{"formula": "Rh6NiAl5", "sg": "Cmmm", "xc": "DFT-PBEsol", "lattice parameter a [Å]": 4.187, "cell parameter along the b axis [Å]": 12.56, "c [Å]": 5.913}
{"formula": "ordered K0.5Na0.5TlBr2", "sg": "P2/m", "case": "Pb_Tl (site 1 of 2), 1 in 8", "xc": "DFT-r2SCAN", "lattice parameter a [Å]": 8.001, "cell parameter along the b axis [Å]": 4.372, "c [Å]": 8.151, "average distance from the dopant site to its 6 nearest neighbors [Å]": 3.361, "change in cell volume per atom [%]": -0.192}
{"formula": "ordered CdS0.25Se0.625Te0.125", "sg": "Cm", "xc": "DFT-HSE06", "lattice parameter a [Å]": 29.27, "cell parameter along the b axis [Å]": 4.338, "c [Å]": 7.518}
{"formula": "Ba2LaRuO6", "sg": "R-3", "xc": "DFT-r2SCAN", "remark": "not the ground state", "lattice parameter a [Å]": 6.085, "c [Å]": 14.68}
{"formula": "Mg3HfIn4", "sg": "C2/m", "xc": "DFT-PBEsol", "lattice parameter a [Å]": 6.310, "cell parameter along the b axis [Å]": 6.297, "c [Å]": 9.240}
{"formula": "Ni2GaO4", "sg": "I4_1/amd", "xc": "DFT-r2SCAN", "lattice parameter a [Å]": 5.795, "c [Å]": 8.182}
{"formula": "Au8CuSn2", "sg": "Immm", "xc": "DFT-r2SCAN", "lattice parameter a [Å]": 4.263, "cell parameter along the b axis [Å]": 7.603, "c [Å]": 12.87}
{"formula": "Fe2Co5Pt", "sg": "R3m", "case": "Al_Co (next to 6 Co and 6 Fe), 5% Al", "xc": "DFT-PBEsol", "lattice parameter a [Å]": 2.557, "c [Å]": 48.65, "average distance from the dopant site to its 12 nearest neighbors [Å]": 2.532, "change in cell volume per atom [%]": 0.360}
{"formula": "orthorhombic LiVPO5", "xc": "DFT-r2SCAN", "lattice parameter a [Å]": 7.331, "cell parameter along the b axis [Å]": 6.299, "c [Å]": 7.207}
{"formula": "VCo9Al2", "sg": "P4/mmm", "xc": "DFT-r2SCAN", "remark": "doubtful", "lattice parameter a [Å]": 3.566, "c [Å]": 10.69}
{"formula": "Hf2Ir2CoNiAl2", "sg": "P-4m2", "case": "Ru_Ir (site 1 of 2), 1 in 8", "xc": "DFT-r2SCAN", "remark": "doubtful", "lattice parameter a [Å]": 4.378, "c [Å]": 6.182, "average distance from the dopant site to its 8 nearest neighbors [Å]": 2.664, "change in cell volume per atom [%]": -0.284}
{"formula": "Ca2LaCu", "sg": "P4mm", "xc": "DFT-r2SCAN", "lattice parameter a [Å]": 3.654, "c [Å]": 9.715, "ρ_calc [g/cc]": 3.618, "average nearest-neighbor distance [Å]": 3.233, "separation of the closest pair of atoms [Å]": 3.067}